According to r2SCAN+rVV10, Rb2HfBr2Cl4 in I4/mmm, no. 139 has an effective mass of holes in the a–b plane of 2.5 m₀ and a m_h* (∥ c) of 0.96 m₀.